Calculated properties

HSE06 with spin-orbit coupling run on GaAl₅Sb₂As₄ in P-4m2 finished: calculated band gap = 1.20 eV
HSE06 run on La2MgSiN4 in P21/m finished: calculated band gap = 2.02 eV